First-principles data

Formula; Space group; Method; Result
Ca2Mn2N3H; Cmcm, No. 63; r²SCAN; bulk modulus B_0 103 GPa
YInTiO5; Pnma, No. 62; r²SCAN; E_f -3.04 eV/atom
Ni2Mo6N9; P63/mcm, No. 193; r²SCAN; cell volume per atom 10.0 Å3/atom
Cu2FeF6; P21212, No. 18; r2SCAN+U; E_f -2.08 eV/atom